Calculations on the reaction Hf(NMe2)4 → Hf(NMe2)3* + NMe2* (Hf(NMe2)4 = tetrakis(dimethylamido)hafnium) on RuO₂(110) (clean surface) (surface cell area 1.18 nm², p = 10 Pa) with transition-state theory on optB88-vdW//r²SCAN+rVV10 (remark: r2SCAN+rVV10 missed its lab check on sticking probabilities; an upper limit; its electronic state is in doubt; no saddle was found; r2SCAN+rVV10's magnetism here may be an artefact) yield a log10 of the reaction probability at 250 °C of 0.0.

With transition-state theory on rev-vdW-DF2//r²SCAN+rVV10, we obtain for the reaction C3H4F3S* → C3H4F3* + S* at a full inhibitor layer of CF3C2H4SH (bound by CF3C2H4SH → C3H4SF3* + ½ H2; 5.9 per nm²) on bare Mo(110) (1.54 nm² cell) (remark: r2SCAN+rVV10 missed its lab check on layers' densities and losses; the loss may only thin the layer; the product can fall back, so it assumes a further step that takes 1 s; the products may lie far above their lowest places; the top and products are at different molecules of the layer; with estimated vibrations) a log10 of the net rate per site in s⁻¹ at 150 °C, ignoring competing reactions of 4.2, a log10 of the net rate per site in s⁻¹ at 250 °C, ignoring competing reactions of 3.4, a log10 of the net rate per site in s⁻¹ at 350 °C, ignoring competing reactions of 2.9 and a log10 of the net rate per site in s⁻¹ at 450 °C, ignoring competing reactions of 2.5.

With rev-vdW-DF2//r²SCAN+rVV10, we obtain for the reaction [C4H9S]* + MoCl5 → Cl* + [C4H9S]MoCl4 at a full inhibitor layer of butanethiol (bound by BuSH + NH2* → C4H9S* + NH3; 3.4 per nm²) on NH₂- and H-passivated Si(100)-(2×1) with one of each on every dimer and the NH₂ groups lined up on a single side of the row (in-plane cell area 1.18 nm²) (remark: not checked against measurements) a reaction energy before product desorption, relative to the separated reactants of -1.04 eV and a net reaction energy with reactants and products at infinite separation of -0.36 eV.

Calculations on the reaction [C2H2N3]* + Mo(CO)6 → [C2H2N3]Mo(CO)5* + CO at a full inhibitor layer of 1,2,4-triazole (bound by triazole → C2H2N3* + ½ H2; 5.6 per nm²), less one molecule per cell, on TiN(100) (clean surface) (surface cell area 1.78 nm², p = 10 Pa) with transition-state theory on optB88-vdW//r²SCAN+rVV10 (remark: not checked against measurements; from a constrained structure, not a true saddle; with estimated vibrations) yield an Arrhenius activation energy at 250 °C, relative to the adsorbed state of 1.42 eV, a log10(k/s⁻¹) from the adsorbed state at 250 °C of -3.1, a log kb (base 10, backward reaction, s⁻¹) at 250 °C of 4.8 and a log10 of the reaction probability at 250 °C of -11.2.

Calculations on the reaction N-H* + Hf(OtBu)4 → N-Hf(OtBu)3* + tBuOH (Hf(OtBu)4 = tetrakis(tert-butoxo)hafnium) on amorphous Si2N2O with 1.7 NH2, 3.4 OH and 3.4 NH per nm² (1.18 nm² cell) with optB88-vdW//r²SCAN+rVV10 (remark: r2SCAN+rVV10 missed its lab check on barriers; crowded by its periodic images; its edge-sharing tetrahedra may be unusually reactive; one patch of a glass that a learned potential made; the slab has a lower form) yield an apparent barrier (transition state vs. separated reactants) of -0.96 eV.

With transition-state theory on optB88-vdW//r²SCAN+rVV10, we obtain for the reaction WOCl4 → WOCl3* + Cl* at a full inhibitor layer of aniline (bound by aniline → C6H6N* + ½ H2; 2.7 per nm²), less one molecule per cell, on bare (110) face of tungsten (surface cell area 1.48 nm², p = 10 Pa) (remark: not checked against measurements; an unconfirmed saddle; with estimated vibrations) a log10(k/s⁻¹) from the adsorbed state at 400 °C of 12.6.

With optB88-vdW//r²SCAN+rVV10, we obtain for the reaction HfCl4 → HfCl3* + Cl* at a full inhibitor layer of butylphosphonic acid (bound by BuPO3H2 → PC4H10O3* + H*; 2.8 per nm²) on native oxide of Co metal (wurtzite CoO(0001) model, 5.7 bridging OH groups per nm²) (in-plane cell area 1.40 nm²) (remark: not checked against measurements; other bonds change too; this method nearly closes the oxide's gap) a reaction energy before product desorption, relative to the separated reactants of -2.07 eV.

With transition-state theory on r²SCAN+rVV10, we obtain for the reaction C8H20NSi* → CH2* + C7H18NSi* at a full inhibitor layer of butyl(dimethylamino)dimethylsilane (bound by SiMe2(nBu)(NMe2) → SiC8H20N* + ½ H2; 1.3 per nm²) on bare (111) face of copper (in-plane cell area 1.48 nm²) (remark: this method missed its lab check on layers' densities and losses; an unconfirmed saddle; other bonds change too; the products may lie far above their lowest places; the saddle may be that of another motion; with estimated vibrations) a log kb (base 10, backward reaction, s⁻¹) at 250 °C of 8.3.

Calculations on the reaction O-H* + HfCp(NMe2)3 → O-Hf(C5H5)(NMe2)2* + HNMe2 (HfCp(NMe2)3 = (cyclopentadienyl)tris(dimethylamido)hafnium) at a full inhibitor layer of 1,2,4-triazole (bound by triazole + OH* → C2H2N3* + H2O; 4.2 per nm²) on a-HfO₂ with a surface OH coverage of 6.7 per nm² (surface cell area 1.19 nm², p = 10 Pa) with transition-state theory on optB88-vdW//r²SCAN+rVV10 (remark: not checked against measurements; a surface atom is drawn up, over an unknown barrier; from a constrained structure, not a true saddle; one patch of a glass that a learned potential made; with estimated vibrations) yield a log10(k/s⁻¹) from the adsorbed state at 250 °C of -10.1.

With r²SCAN+rVV10, we obtain for the reaction O-H* + WOCl4 → O-WOCl3* + HCl at a full inhibitor layer of (dimethylamino)trimethylsilane (bound by SiMe3(NMe2) + H* → SiC3H9* + C2H7N; 2.7 per nm²), less one molecule per cell, on a-Al₂O₃ with a surface OH coverage of 7.2 per nm² (in-plane cell area 1.11 nm²) (remark: one patch of a glass that a learned potential made; the slab has a lower form) a reacting H–Cl bond distance at the saddle point of 1.49 angstrom, a reacting W–O bond distance at the saddle point of 1.90 angstrom, a reacting O–H bond distance at the saddle point of 1.32 angstrom and a reacting W–Cl bond distance at the saddle point of 2.72 angstrom.

Calculations on tetrakis(ethylmethylamido)hafnium adsorbed on Ru(0001), with a full layer of H in fcc hollows (1.01 nm² cell) with transition-state theory on optB88-vdW//r²SCAN+rVV10 (remark: not checked against measurements; another reaction may be faster; crowded by its periodic images) yield an Arrhenius desorption activation energy of the intact molecule at 250 °C of 1.33 eV, a log10 of the molecular desorption rate constant in s⁻¹ at 150 °C of 3.4, a log10 of the molecular desorption rate constant in s⁻¹ at 250 °C of 6.5, a log10 of the molecular desorption rate constant in s⁻¹ at 350 °C of 8.5 and a log10 of the molecular desorption rate constant in s⁻¹ at 450 °C of 10.0.

With transition-state theory on optB88-vdW//r²SCAN+rVV10, we obtain for RuO4 adsorbed on Ge(100)-(2×1):H with one H per dimer atom (surface cell area 1.28 nm², p = 10 Pa) (remark: not checked against measurements; an electron probably moves on adsorption) a log10 of the fractional coverage of physisorbed or chemisorbed intact molecules in equilibrium with the gas at 250 °C, not counting reactions of -5.7.

With optB88-vdW//r²SCAN+rVV10, we obtain for MoO2Cl2 adsorbed on a full inhibitor layer of butanethiol (bound by BuSH → C4H9S* + ½ H2; 6.5 per nm²) on NiAl(110) (clean surface) (in-plane cell area 0.92 nm²) (remark: not checked against measurements) an energy of molecular adsorption, with negative values meaning bound of -0.69 eV.

With optB88-vdW//r²SCAN+rVV10, we obtain for the reaction HfCl4 → HfCl3* + Cl* at a full inhibitor layer of (dimethylamino)trimethylsilane (bound by SiMe3(NMe2) → SiC5H14N* + ½ H2; 2.0 per nm²) on bare Rh(111) (0.99 nm² cell) (remark: not checked against measurements; its electronic state is in doubt; r2SCAN+rVV10's magnetism here may be an artefact; the inhibitors move aside, over an unknown barrier) a reaction energy before product desorption, relative to the separated reactants of -1.07 eV.

Calculations on the reaction Mo(CO)6 → MoC6O6(NH2)* (in which the surface's Si-N bond parts, with what it took from the surface in brackets) at a full inhibitor layer of octylphosphonic acid (bound by OctPO3H2 + NH2* → PC8H18O3* + NH3; 4.3 per nm²), less one molecule per cell, on amorphous Si3N4 with 4.3 NH2 and 4.3 NH per nm² (1.16 nm² cell, gas at 10 Pa) with transition-state theory on rev-vdW-DF2//r²SCAN+rVV10 (remark: not checked against measurements; from a constrained structure, not a true saddle; its edge-sharing tetrahedra may be unusually reactive; one patch of a glass that a learned potential made; the reference layer relaxed to a lower form; the slab has a lower form; with estimated vibrations) yield a log10(k/s⁻¹) from the adsorbed state at 250 °C of -30.4.

Calculations on the reaction O-H* + Ru(EtCp)2 → O-Ru(EtCp)* + EtCpH (Ru(EtCp)2 = bis(ethylcyclopentadienyl)ruthenium) at a full inhibitor layer of ethanol (bound by EtOH + OH* → C2H5O* + H2O; 3.4 per nm²), less one molecule per cell, on amorphous MoO₃, OH coverage 4.1 nm⁻² (native MoOx model) (in-plane cell area 1.46 nm²) with HSE06-D3(BJ)//r²SCAN+rVV10 (remark: not checked against measurements; from a constrained structure, not a true saddle; one patch of a glass that a learned potential made) yield an apparent barrier (transition state vs. separated reactants) of 0.86 eV and a shift of the transition-state energy by the inhibitor, inhibited less uninhibited surface, each at its best site of 1.01 eV.